Simulation summary

We ran WC on the silicon dioxide(10-10) surface in R32 (9.3 Å film) (remark: doubtful: it includes the strain energy of another functional's geometry) and found that its specific surface energy is 1.19 J/m². In experiments on SiO2 (quartz, P3121), the surface energy is 1.03 J/m² (single crystal, (10-10) face, fracture surface energy).

We ran BLYP on the indium(110) surface in Fm-3m (10.1 Å film) and found that its specific surface energy is 0.15 J/m². When In (phase not stated) is measured, the mean surface energy is 0.674 J/m² (high temperature, printed temperature unit doubtful).

We ran SevenNet-0 (machine-learned potential) on the (001) surface of PdSe2 in Pa-3 (9.4 Å film) and found that its specific surface energy is -0.01 J/m².

When the AlIn5As6(010) surface in Cm (19.1 Å film) is calculated with DFT-PBE (remark: doubtful: it includes the strain energy of another functional's geometry), the specific surface energy is 0.46 J/m².

We ran DFT-PBE on the TiMo(100) surface in Cmmm (10.9 Å film) (remark: doubtful: it includes the strain energy of another functional's geometry) and found that its specific surface energy is 2.45 J/m².

We ran PW91 on the (101) surface of BaCo2As2 in I4/mmm (7.4 Å film) (remark: doubtful: it includes the strain energy of another functional's geometry) and found that its specific surface energy is 0.96 J/m².

We ran DFT (LDA) on the ordered In0.4Ga0.2Al0.4As(11-20) surface in R3m (8.4 Å film) (remark: doubtful: it includes the strain energy of another functional's geometry) and found that its specific surface energy is 0.71 J/m².

We ran PET-OMat-S (machine-learned potential) on the (11-20) surface of SnCdTe2 in R-3m (6.5 Å film) and found that its specific surface energy is 0.30 J/m².

We ran PET-OMAD-S (machine-learned potential) on the (11-20) surface of TaMoCN in P-6m2 (5.4 Å film) and found that its specific surface energy is 1.41 J/m².

When the ordered Cd0.5Zn0.5O(010) surface in Cm (8.6 Å film) is calculated with DFT-PBE, the specific surface energy is 0.72 J/m².

When the (010) surface of ZrPtGe2 in Pmn21 (18.6 Å film) is calculated with DFT-PBEsol, the specific surface energy is 1.32 J/m².

When the BiInAsSb(11-20) surface in R3m (4.1 Å film) is calculated with DFT-r2SCAN, the specific surface energy is 0.16 J/m².

We ran DFT-r2SCAN on the α-tin(II) sulfide(010) surface (4.0 Å film) (remark: doubtful: it includes the strain energy of another functional's geometry) and found that its specific surface energy is 0.29 J/m².

We ran DFT (LDA) on the ordered RuGe0.5Si0.5(001) surface in P21 (4.8 Å film) (remark: doubtful: it includes the strain energy of another functional's geometry) and found that its specific surface energy is 2.43 J/m².

We ran SevenNet-l3i5 (machine-learned potential) on the FePtNi2(110) surface in Pmmm (4.2 Å film) and found that its specific surface energy is 1.61 J/m².

We ran DFT-PBEsol on the (110) surface of PdFe3 in Fm-3m (6.2 Å film) and found that its specific surface energy is 2.19 J/m².

When the VTiCN(11-20) surface in R3m (5.9 Å film) is calculated with DFT-PBEsol, the specific surface energy is 3.11 J/m².

When the silver(I) carbonate(001) surface in P21/m (5.0 Å film) is calculated with DFT-r2SCAN (remark: doubtful: it includes the strain energy of another functional's geometry), the specific surface energy is 0.46 J/m².

When the niobium monocarbide(110) surface in F-43m (6.8 Å film) is calculated with DFT-PBE, the specific surface energy is 1.90 J/m². In experiments on NbC (Fm-3m), the mean surface energy is 2.35 J/m².

When the PdNiGaAs(010) surface in Pmn21 (5.6 Å film) is calculated with DFT-PBEsol, the specific surface energy is 1.39 J/m².

When the ordered Sc0.5Al0.5N(110) surface in P4/mmm (19.3 Å film) is calculated with r2SCAN+D3(BJ)-ATM, the specific surface energy is 1.32 J/m².

We ran PET-MAD-S 1.6 (machine-learned potential) on the ordered Cs0.8Rb0.2F(010) surface in C2/m (6.4 Å film) and found that its specific surface energy is 0.35 J/m².

When the (111) surface of Pt in Fm-3m (20.6 Å film) is calculated with MEAM (force field), the specific surface energy is 1.71 J/m². As measured, Pt (Fm-3m) has a mean surface energy of 2.28 J/m² (polycrystal).

We ran Buckingham (force field) on the (100) surface of TiO2-II in Pbcn (6.8 Å film) and found that its specific surface energy is 2.42 J/m². In experiments on TiO2 (rutile, P42/mnm), the mean surface energy is 2.2 J/m² (calorimetry).

We ran DFT-PBEsol on the KCuS2(100) surface in Cmcm (13.5 Å film) and found that its specific surface energy is 0.21 J/m².

We ran DFT (LDA) on the CuAu-type NiPt(110) surface (11.5 Å film) (remark: doubtful: it includes the strain energy of another functional's geometry) and found that its specific surface energy is 2.90 J/m².

We ran DFT-r2SCAN on the (001) surface of ZrTiSi4 in C2/m (21.7 Å film) and found that its specific surface energy is 1.52 J/m².

When the BaCd2P2(11-20) surface in P-3m1 (8.9 Å film) is calculated with DFT-PBE, the specific surface energy is 0.56 J/m².

When the (100) surface of Ti2Mo2CN3 in Imm2 (5.7 Å film) is calculated with DFT (LDA) (remark: doubtful: it includes the strain energy of another functional's geometry), the specific surface energy is 2.88 J/m².

We ran DFT-PBEsol on the cadmium selenide(11-20) surface in P63/mmc (4.1 Å film) and found that its specific surface energy is 0.18 J/m².

We ran EAM (force field) on the (001) surface of PdNi2 in C2/c (6.3 Å film) and found that its specific surface energy is 1.56 J/m².

When the (001) surface of Zr2Ag in I4/mmm (11.9 Å film) is calculated with DFT-r2SCAN, the specific surface energy is 2.49 J/m².